Computed values

crystal & space group & method & orbital-resolved DOS at E_F for Ca 3d (eV⁻¹ per Ca atom) & orbital-resolved DOS at E_F for Cu 3d (eV⁻¹ per Cu atom) & orbital-resolved DOS at E_F for Ga 4s (eV⁻¹ per Ga atom) & orbital-resolved DOS at E_F for Ga 4p (eV⁻¹ per Ga atom) \\
\hline
Ca2CuGa & P21/m & r²SCAN & 0.39 & 0.079 & 0.028 & 0.70 \\